{"formula": "TaGe2 contact on Si (100)", "xc": "r2SCAN", "interfacial energy per unit area (γ_int) [J m⁻²]": 1.14}
{"formula": "LuB2 contact on Si (111)", "xc": "r2SCAN", "interfacial energy per unit area (γ_int) [J m⁻²]": 1.00}
{"formula": "Ta2B contact on AlN (0001)", "xc": "r2SCAN", "interfacial energy per unit area (γ_int) [J m⁻²]": 3.16}
{"formula": "Ti5Si3 contact on Si (110), with Ba segregation", "xc": "r2SCAN", "interfacial energy per unit area (γ_int) [J m⁻²]": 0.75}
{"formula": "TaB2 on ZnO(0001)", "xc": "r2SCAN", "interfacial energy per unit area (γ_int) [J m⁻²]": -1.86}
{"formula": "Ru2Si contact on Si (111), with O segregation", "xc": "r2SCAN", "interfacial energy per unit area (γ_int) [J m⁻²]": -1.00}
{"formula": "ZrPt3 on 6H-SiC(000-1)", "xc": "r2SCAN", "interfacial energy per unit area (γ_int) [J m⁻²]": 1.21}
{"formula": "V on AlP(001)", "xc": "r2SCAN", "interfacial energy per unit area (γ_int) [J m⁻²]": -0.01}
{"formula": "Ni3Sn4 contact on Ga2AsSb (001)", "xc": "r2SCAN", "interfacial energy per unit area (γ_int) [J m⁻²]": 0.71}
{"formula": "HfRh contact on ZnTe (001)", "xc": "r2SCAN", "interfacial energy per unit area (γ_int) [J m⁻²]": 0.61}
{"formula": "NbB2 contact on β-Ga2O3 (100)", "xc": "r2SCAN", "interfacial energy per unit area (γ_int) [J m⁻²]": 1.93}
{"formula": "CoAl contact on Ge (110)", "xc": "r2SCAN", "interfacial energy per unit area (γ_int) [J m⁻²]": 1.41}
{"formula": "PdSi contact on Si (100), with Er segregation", "xc": "r2SCAN", "interfacial energy per unit area (γ_int) [J m⁻²]": 0.58}
{"formula": "CoSi contact on Si (110)", "xc": "r2SCAN", "interfacial energy per unit area (γ_int) [J m⁻²]": 1.64}
{"formula": "Pt3Si on c-BN(001)", "xc": "r2SCAN", "interfacial energy per unit area (γ_int) [J m⁻²]": 3.77}
{"formula": "VPt contact on AlGaN2 (0001)", "xc": "r2SCAN", "interfacial energy per unit area (γ_int) [J m⁻²]": 1.18}